DFT results

Q: What does HSE06 ΔSCF give for a Si atom (bonded to 2 N at 1.76 to 1.79 Å and 2 Si at 2.32 to 2.52 Å; 1.1 Å from the defect's centre; 2.4 Å into the amorphous Si3N4 from the interface) at an N vacancy (charge -1; 2.2 Å into the amorphous Si3N4 from the interface) in a stack of Si$_{3}$N$_{4}$ film on the Si(111) substrate (remark: atoms' shifts narrowly missed their lab check; one small model of the interface; the frozen core made Si's shifts 12% too large in test molecules)?
A: The XPS binding-energy shift of Si 2p from the same atom's defect-free value is -1.27 eV.

Task: estimate the HSE06 ΔSCF result for a Si atom (bonded to 1 Cl at 2.08 Å, 2 Ge at 2.34 Å and 1 Si at 2.46 Å; bonded to the added Cl; 0.8 Å into the Si0.75Ge0.25 from the Si0.75Ge0.25/SiO2 interface at the channel's lower face) at a Si dangling bond (backed by two Ge and one Si) with added Cl (charge 0; 0.1 Å into the Si0.75Ge0.25 from the Si0.75Ge0.25/SiO2 interface at the channel's lower face) in a stack of HfO2/SiO2 on Si0.75Ge0.25(001) strained to Si (remark: atoms' shifts narrowly missed their lab check; one small model of the interface; the alloy is an ordered stand-in; the frozen core made Si's shifts 12% too large in test molecules).
Answer: XPS binding-energy shift of Si 2p from the same atom's defect-free value 0.76 eV

Task: estimate the HSE06 ΔSCF result for a Si atom (bonded to 3 C at 1.89 to 1.94 Å and 1 Si at 2.43 Å; 1.5 Å from the defect's centre; 0.7 Å into the 4H-SiC from the interface) at an O vacancy (charge 0; 0.6 Å into the amorphous SiO2 from the interface) in a stack of SiO$_{2}$ on a 4H-SiC(11$\bar{2}$0) substrate (remark: atoms' shifts narrowly missed their lab check; one small model of the interface; the frozen core made Si's shifts 12% too large in test molecules).
Answer: E$_{B}$(Si 2p) − ⟨E$_{B}$⟩(Si 2p inside defect-free 4H-SiC) -0.06 eV

Task: estimate the r²SCAN ΔSCF on HSE06 geometries result for a Si atom (bonded to 4 O at 1.58 to 1.85 Å; 3.1 Å from the defect's centre; 2.2 Å into the amorphous SiO2 from the Si/SiO2 interface at the channel's lower face) at an O vacancy (charge +2; 2.6 Å into the amorphous SiO2 from the SiO2/HfO2 interface nearest the channel's lower face) in a stack of HfO2/SiO2 on Si(001) (remark: atoms' shifts narrowly missed their lab check; one small model of the interface; includes a wider rearrangement of the stack; atoms move off their sites; a final state kept from drawing electrons into an empty level; the frozen core made Si's shifts 12% too large in test molecules; includes this model's interface dipole; not converged with the cell's size).
Answer: Si 2p core-level shift relative to the mean binding energy inside defect-free Si 4.61 eV

Task: estimate the HSE06 ΔSCF on r²SCAN geometries result for a complex of hydrogen at an interstitial site and the oxygen vacancy in zircon (ZrSiO$_{4}$) (charge -1, atom: Si with 3 O at 1.68 to 1.70 Å, 1.4 Å from the defect) (remark: such values missed their lab check; the frozen core may make Si's shifts 10 to 20% too large).
Answer: Si 2p core-level binding energy shift from the defect-free crystal -1.74 eV

Task: estimate the HSE06 ΔSCF result for a Si atom (bonded to 1 O at 1.66 Å and 3 Si at 2.32 to 2.35 Å; 4.9 Å from the defect's centre; 1.1 Å into the Si from the interface) at interstitial H (charge -1; 0.3 Å into the Si from the interface) in a stack of SiO2 on Si(110) (remark: atoms' shifts narrowly missed their lab check; one small model of the interface; the frozen core made Si's shifts 12% too large in test molecules).
Answer: Si 2p core-level shift relative to the mean binding energy inside defect-free Si 0.39 eV

Q: What does HSE06 ΔSCF give for a Si atom (bonded to 3 Si at 2.32 to 2.37 Å and 1 Ge at 2.41 Å; 3.9 Å from the defect's centre; 6.3 Å into the Si0.75Ge0.25 from the interface) at a Ge vacancy (charge -2; 6.3 Å into the Si0.75Ge0.25 from the interface) in a stack of SiO$_{2}$/Si$_{0.75}$Ge$_{0.25}$(001) stack with the Si$_{0.75}$Ge$_{0.25}$ coherently strained to silicon (remark: atoms' shifts narrowly missed their lab check; one small model of the interface; the alloy is an ordered stand-in; the frozen core made Si's shifts 12% too large in test molecules)?
A: The XPS binding-energy shift of Si 2p from the same atom's defect-free value is -0.84 eV.

Task: estimate the PBEsol ΔSCF on HSE06 geometries result for a Si atom (bonded to 1 O at 1.61 Å, 2 N at 1.67 to 1.81 Å and 1 Br at 2.19 Å; bonded to the added Br; 0.7 Å into the amorphous Si3N4 from the interface) at a Si dangling bond (backed by two N and one O) with added Br (charge 0; 0.2 Å into the amorphous SiO2 from the interface) in a stack of SiO$_{2}$-on-Si$_{3}$N$_{4}$ structure (remark: atoms' shifts narrowly missed their lab check; one small model of the interface; the frozen core made Si's shifts 12% too large in test molecules).
Answer: Si 2p core-level shift with respect to the mean binding energy in the interior of a-Si$_{3}$N$_{4}$ without the defect 0.58 eV, initial-state term of the Si 2p XPS chemical shift, measured from the mean peak position within the amorphous Si$_{3}$N$_{4}$ layer of the model without the defect 0.47 eV and core-hole screening part of the silicon 2p XPS peak shift from the mean position inside the defect-free amorphous Si$_{3}$N$_{4}$ layer 0.11 eV

Task: estimate the HSE06 ΔSCF on r²SCAN geometries result for a complex of a silicon-for-zirconium substitution and a hafnium-for-zirconium substitution in m-zirconium(IV) oxide (charge 0, atom: Si with 4 O at 1.64 to 1.71 Å, part of the defect) (remark: such values missed their lab check; the frozen core may make Si's shifts 10 to 20% too large).
Answer: Si 2p core-level shift with respect to Si_Zr in the 0 charge state 0.03 eV

Q: What does PBEsol ΔSCF on HSE06 geometries give for a Si atom (bonded to 4 O at 1.60 to 1.65 Å; 3.0 Å from the defect's centre; 1.0 Å into the amorphous SiO2 from the interface) at an O vacancy with 2 La in place of Hf and Zr beside it (charge 0; 0.8 Å into the orthorhombic Hf0.5Zr0.5O2 from the interface) in a stack of orthorhombic Hf0.5Zr0.5O2(100) on amorphous SiO2 (remark: atoms' shifts narrowly missed their lab check; one small model of the interface; the alloy is an ordered stand-in; includes a wider rearrangement of the stack; atoms move off their sites; the frozen core made Si's shifts 12% too large in test molecules)?
A: The Si 2p core-level shift with respect to the mean binding energy in the interior of a-SiO$_{2}$ without the defect is 0.37 eV, the initial-state term of the Si 2p XPS chemical shift, measured from the mean peak position within the amorphous SiO$_{2}$ layer of the model without the defect is 0.78 eV and the core-hole screening part of the silicon 2p XPS peak shift from the mean position inside the defect-free amorphous SiO$_{2}$ layer is -0.41 eV.

Task: estimate the r²SCAN ΔSCF on HSE06 geometries result for a Si atom (bonded to 2 O at 1.65 to 1.68 Å, 1 N at 1.79 Å and 1 Si at 2.43 Å; 2.1 Å from the defect's centre; 1.5 Å into the amorphous Si4O5N2 from the interface) at an O vacancy with added H (charge +1; 0.1 Å into the Si from the interface) in a stack of Si$_{4}$O$_{5}$N$_{2}$ film on the Si(001) substrate (remark: atoms' shifts narrowly missed their lab check; one small model of the interface; the frozen core made Si's shifts 12% too large in test molecules).
Answer: XPS binding-energy shift of Si 2p from the same atom's defect-free value -0.40 eV

Q: What does PBEsol ΔSCF on HSE06 geometries give for a Si atom (bonded to 4 O at 1.57 to 1.75 Å; 2.6 Å from the defect's centre; 1.1 Å into the amorphous SiO2 from the interface) at an O vacancy (charge +2; 1.9 Å into the amorphous SiO2 from the interface) in a stack of HfO$_{2}$ (monoclinic, (001) orientation) on SiO$_{2}$ (amorphous) (remark: atoms' shifts narrowly missed their lab check; one small model of the interface; includes a wider rearrangement of the stack; the frozen core made Si's shifts 12% too large in test molecules)?
A: The Si 2p core-level shift with respect to the mean binding energy in the interior of a-SiO$_{2}$ without the defect is 0.68 eV, the initial-state term of the Si 2p XPS chemical shift, measured from the mean peak position within the amorphous SiO$_{2}$ layer of the model without the defect is 1.07 eV and the core-hole screening part of the silicon 2p XPS peak shift from the mean position inside the defect-free amorphous SiO$_{2}$ layer is -0.39 eV.

Q: What does HSE06 ΔSCF on r²SCAN geometries give for a complex of a silicon-for-indium substitution and a nitrogen-for-phosphorus substitution in zinc-blende indium monophosphide (F$\bar{4}$3m) (charge +1, atom: Si with 1 N at 1.79 Å and 3 P at 2.34 Å, part of the defect) (remark: such values missed their lab check; one k-point can split like atoms by about 0.3 eV; the frozen core may make Si's shifts 10 to 20% too large)?
A: The Si 2p core-level shift with respect to Si_In in the +1 charge state is 0.21 eV.

Q: What does r²SCAN ΔSCF on HSE06 geometries give for a Si atom (bonded to 3 Si at 2.35 to 2.49 Å; 2.1 Å from the defect's centre; 7.5 Å into the Si0.75Ge0.25 from the other interface) at a Si vacancy (charge 0; 7.6 Å into the Si0.75Ge0.25 from the interface) in a stack of Si$_{0.75}$Ge$_{0.25}$ grown pseudomorphically on Si(001) (remark: atoms' shifts narrowly missed their lab check; one small model of the interface; the frozen core made Si's shifts 12% too large in test molecules)?
A: The Si 2p BE shift (reference: mean line position inside defect-free Si$_{0.75}$Ge$_{0.25}$) is -0.14 eV.

Task: estimate the HSE06 ΔSCF result for a Si atom (bonded to 1 H at 1.45 Å and 3 O at 1.59 to 1.69 Å; bonded to the added H; 2.3 Å into the amorphous SiO2 from the SiO2/Hf0.5Zr0.5O2 interface nearest the channel's lower face) at interstitial H (charge -1; 2.5 Å into the amorphous SiO2 from the SiO2/Hf0.5Zr0.5O2 interface nearest the channel's lower face) in a stack of Hf$_{0.5}$Zr$_{0.5}$O$_{2}$/SiO$_{2}$/(001) Si heterostructure (remark: atoms' shifts narrowly missed their lab check; one small model of the interface; atoms move off their sites; the frozen core made Si's shifts 12% too large in test molecules; includes this model's interface dipole).
Answer: Si 2p core-level shift relative to the mean binding energy inside defect-free Si 3.42 eV

Q: What does PBEsol ΔSCF on HSE06 geometries give for a Si atom (bonded to 3 Si at 2.35 to 2.42 Å; 0.0 Å from the defect's centre; 0.4 Å into the Si from the Si/SiO2 interface at the channel's lower face) at a Si dangling bond (backed by three Si) (charge -1; 0.4 Å into the Si from the Si/SiO2 interface at the channel's lower face) in a stack of ZrO$_{2}$/SiO$_{2}$/(001) Si heterostructure (remark: atoms' shifts narrowly missed their lab check; one small model of the interface; the frozen core made Si's shifts 12% too large in test molecules)?
A: The Si 2p core-level shift relative to the mean binding energy inside defect-free Si is -1.17 eV, the Si 2p core-level shift in the initial-state approximation, relative to the average for atoms inside the silicon in the absence of the defect is -1.13 eV and the final-state component of the Si 2p CLS (vs. defect-free Si interior average) is -0.04 eV.

Task: estimate the r²SCAN ΔSCF result for a Si atom (bonded to 2 O at 1.66 to 1.76 Å, 1 N at 1.93 Å and 1 Ti at 2.56 Å; 2.9 Å from the defect's centre; 2.0 Å into the amorphous SiO2 from the electrode's outer plane) at H on O's site (2.0 Å into the amorphous SiO2 from the electrode's outer plane) in a stack of a-SiO$_{2}$ between two TiN(001) contacts (1.7 extra O/nm²) (remark: atoms' shifts narrowly missed their lab check; one small model of the interface; the shift's zero is unsure by a few tenths of an eV; the frozen core made Si's shifts 12% too large in test molecules).
Answer: shift in the silicon 2p core-electron binding energy from its mean between 3 and 5.5 Å from the metal in defect-free amorphous SiO$_{2}$ -2.15 eV

Q: What does HSE06 ΔSCF on r²SCAN geometries give for a complex of a silicon-for-aluminum substitution and a carbon-for-arsenic substitution in zinc-blende aluminium arsenide (F$\bar{4}$3m) (charge 0, atom: Si with 1 C at 1.90 Å and 3 As at 2.45 Å, part of the defect) (remark: such values missed their lab check; one k-point can split like atoms by about 0.3 eV; the frozen core may make Si's shifts 10 to 20% too large)?
A: The Si 2p core-level shift with respect to Si_Al in the +1 charge state is -0.24 eV.

Task: estimate the HSE06 ΔSCF on r²SCAN geometries result for a complex of a silicon-for-germanium substitution and a hafnium-for-germanium substitution in alpha-quartz germanium(IV) oxide (charge 0, atom: Si with 4 O at 1.61 to 1.64 Å, part of the defect) (remark: such values missed their lab check; the frozen core may make Si's shifts 10 to 20% too large).
Answer: Si 2p core-level shift with respect to Si_Ge in the 0 charge state -0.27 eV

Q: What does HSE06 ΔSCF on r²SCAN geometries give for a complex of oxygen at an interstitial site and a silicon antisite on the carbon site in 4H-carborundum (4H polytype, charge 0, on the C site with 4 Si at 1.89 Å, atom: Si with 1 O at 1.61 Å and 3 Si at 2.11 to 2.14 Å, part of the defect) (remark: such values missed their lab check; the frozen core may make Si's shifts 10 to 20% too large)?
A: The ΔE$_{B}$(Si 2p) relative to the perfect-crystal Si site average is -2.27 eV.

Q: What does PBEsol ΔSCF on HSE06 geometries give for a Si atom (bonded to 4 N at 1.66 to 1.87 Å; 1.8 Å from the defect's centre; 2.9 Å into the amorphous Si3N4 from the interface at the N face (000-1) of Al0.25Ga0.75N) at an N vacancy (charge +1; 2.3 Å into the amorphous Si3N4 from the interface at the N face (000-1) of Al0.25Ga0.75N) in a stack of Si$_{3}$N$_{4}$ on the polar planes of Al$_{0.25}$Ga$_{0.75}$N (remark: atoms' shifts narrowly missed their lab check; one small model of the interface; includes a wider rearrangement of the stack; a bond of the stack has broken; a lower structure may be missing; the frozen core made Si's shifts 12% too large in test molecules)?
A: The XPS binding-energy shift of Si 2p from the same atom's defect-free value is -0.01 eV, the initial-state term of ΔE$_{B}$(Si 2p) relative to the same atom in the defect-free model is -0.27 eV and the final-state contribution to the Si 2p core-level shift relative to the same atom without the defect is 0.26 eV.

Task: estimate the HSE06 ΔSCF on r²SCAN geometries result for Si on Ge's site next to Si on Ge's site in diamond-cubic Ge (Fd-3m) (at the measured lattice, charge 0, atom: Si with 1 Si at 2.37 Å and 3 Ge at 2.41 Å, part of the defect) (remark: such values missed their lab check; one k-point can split like atoms by about 0.3 eV; the frozen core may make Si's shifts 10 to 20% too large).
Answer: Si 2p core-level shift with respect to Si_Ge in the 0 charge state -0.01 eV

Task: estimate the HSE06 ΔSCF result for a Si atom (bonded to 3 O at 1.59 Å and 1 F at 1.64 Å; bonded to the added F; 1.7 Å into the amorphous SiO2 from the interface) at an O vacancy with added F (charge +1; 0.5 Å into the amorphous SiO2 from the interface) in a stack of amorphous SiO2 on amorphous InGaZnO4 (model 2) (remark: atoms' shifts narrowly missed their lab check; one small model of the interface; includes a wider rearrangement of the stack; the frozen core made Si's shifts 12% too large in test molecules).
Answer: Si 2p core-level shift with respect to the mean binding energy in the interior of a-SiO$_{2}$ without the defect 1.23 eV

Task: estimate the HSE06 ΔSCF on r²SCAN geometries result for a complex of a zinc-for-aluminum substitution and a silicon-for-aluminum substitution in sapphire (aluminum(III) oxide) (charge 0, atom: Si with 6 O at 1.82 Å, part of the defect) (remark: such values missed their lab check; the frozen core may make Si's shifts 10 to 20% too large).
Answer: Si 2p core-level shift with respect to Si_Al in the +1 charge state -0.62 eV

Q: What does r²SCAN ΔSCF on HSE06 geometries give for a Si atom (bonded to 1 O at 1.62 Å, 1 N at 1.84 Å and 2 Si at 2.41 to 2.44 Å; bonded to the added N; 0.8 Å into the Si from the interface) at a Si dangling bond (backed by three Si) with N in place of the Si (charge 0; 1.2 Å into the Si from the interface) in a stack of HfO$_{2}$ film on the Si(001) substrate (remark: atoms' shifts narrowly missed their lab check; one small model of the interface; the frozen core made Si's shifts 12% too large in test molecules)?
A: The XPS binding-energy shift of Si 2p from the same atom's defect-free value is 0.64 eV.

Task: estimate the HSE06 ΔSCF result for a Si atom (bonded to 3 O at 1.61 to 1.72 Å; 1.4 Å from the defect's centre; 6.5 Å into the amorphous SiO2 from the other interface) at an O vacancy (charge 0; 5.9 Å into the amorphous SiO2 from the interface) in a stack of non-crystalline Al$_{2}$O$_{3}$ layer over a non-crystalline SiO$_{2}$ underlayer (remark: atoms' shifts narrowly missed their lab check; one small model of the interface; the frozen core made Si's shifts 12% too large in test molecules).
Answer: XPS binding-energy shift of Si 2p from the same atom's defect-free value -0.91 eV

Q: What does r²SCAN ΔSCF on HSE06 geometries give for a Si atom (bonded to 1 H at 1.79 Å and 4 C at 1.90 to 1.95 Å; bonded to the added H; 5.8 Å into the 4H-SiC from the interface at the Si face (0001) of 4H-SiC) at interstitial H (charge -1; 5.2 Å into the 4H-SiC from the interface at the Si face (0001) of 4H-SiC) in a stack of Al2O3 on 4H-SiC(0001) (remark: atoms' shifts narrowly missed their lab check; one small model of the interface; the frozen core made Si's shifts 12% too large in test molecules)?
A: The E$_{B}$(Si 2p) − ⟨E$_{B}$⟩(Si 2p inside defect-free 4H-SiC) is -0.51 eV.